LDA gives YNi2Si2 in I4/mmm, tetragonal (-0.8% [100] uniaxial strain) a DOS within ~0.2 eV of EF of 0.619 states/eV per atom.
r2SCAN gives AuIn4 in Ccce, orthorhombic (under biaxial strain of -2% in the (010) plane) a maximum first-shell bond length around gold of 2.855 angstrom and an out-of-plane strain normal to (010) of 2.756 %.
PBEsol predicts that MnFePdNi in P4mm (+3.38% shear strain between [100] and [001]) has an average nearest-neighbor distance ⟨dNN⟩ of 2.495 angstrom, a shortest Ni–neighbor distance in the first coordination shell of 2.445 angstrom and a maximum first-shell bond length around nickel of 2.670 angstrom.
rev-vdW-DF2 gives PtGeO2 in P4mm, tetragonal a minimum optical phonon frequency ω_min at the Γ point (imaginary modes negative) of -67.80 1/cm.
SCAN gives matlockite (PbFCl) (remark: doubtful) a hole effective mass (harmonic mean over directions) of 1.451 m_e.
PBEsol predicts that Ruddlesden-Popper Ba2ZrS4 (under biaxial strain of +1% in the (001) plane) (remark: without LO-TO splitting) has a highest phonon wavenumber at q = 0 (without LO–TO splitting) of 345 1/cm.
LDA gives Tl2InI3 in Cmmm a hole effective mass (harmonic mean over directions) of 0.264 m_e.
PET-OMat-S (machine-learned potential) predicts that a two-dimensional structure of ordered InTe0.5Se0.5 (under an in-plane biaxial strain of +0.75%) has a minimum optical phonon frequency ω_min at the Γ point (imaginary modes negative) of 33.68 1/cm.
PBEsol predicts that Ge6SSe3Te2 in C2/m, monoclinic has a minimum optical phonon frequency ω_min at the Γ point (imaginary modes negative) of -101.1 1/cm.
PBE predicts that ScInGa2S6 in P-3m1, trigonal has an E_f of -0.8 eV per atom.
LAK gives Ga2CO in P3m1, trigonal (at 10 GPa) a V/N of 12 A^3/atom.
r²SCAN+D3(BJ) gives ordered In0.25Ga0.75S in P3m1, trigonal ((0001) biaxial strain, ε∥ = +2%, ε⊥ = 0) an electron effective mass of 0.21 m_e.